First-principles data

1. O1 Pb6 in P-31c, #163, biaxial ε_∥ = -3%, (0001) plane: PBEsol out-of-plane strain normal to (0001) 4.184 %
2. Al1 Ga2 N2 P1 in P3m1, #156, biaxial ε_∥ = -1.5%, (0001) plane: PBE out-of-plane strain normal to (0001) 0.868 %
3. Cd3 Mg1 Te6 Zn2 in P3m1, #156, biaxial ε_∥ = -2%, (0001) plane: PBEsol out-of-plane strain normal to (0001) 1.427 %
4. Ag2 In1 O4 Sc1 in P-3m1, #164, biaxial ε_∥ = -1%, (0001) plane: PBEsol out-of-plane strain normal to (0001) 0.544 %
5. Na2SeO3 (sodium selenite) in P321, #150, biaxial ε_∥ = +0.75%, (0001) plane: PBEsol out-of-plane strain normal to (0001) -0.404 %
6. Mo1 Se1 Te1 in R3m, #160, biaxial ε_∥ = +1.2%, (0001) plane: PBE+D3(BJ) out-of-plane strain normal to (0001) -0.784 %
7. Mn1 Nb1 Ta1 V3 in R3m, #160, biaxial ε_∥ = -2%, (0001) plane: PBE out-of-plane strain normal to (0001) 2.051 %
8. NaBiS2 in R-3m, +0.8% biaxial strain in the (0001) plane: PBEsol out-of-plane strain normal to (0001) -0.697 %
9. Mg1 S1 Se1 Zn1 in P3m1, #156, biaxial ε_∥ = -1.2%, (0001) plane: PBEsol out-of-plane strain normal to (0001) 0.996 %
10. Al6 In1 N8 Sc1 in R-3m, #166, biaxial ε_∥ = +2%, (0001) plane: PBE out-of-plane strain normal to (0001) -0.502 %
11. Mo2 N6 Nb3 Zr1 in P3m1, #156, biaxial ε_∥ = -1.2%, (0001) plane: PBE out-of-plane strain normal to (0001) 0.570 %
12. N2 Ta1 V1 in P-6, #174, biaxial ε_∥ = +1%, (0001) plane: PBE out-of-plane strain normal to (0001) -0.423 %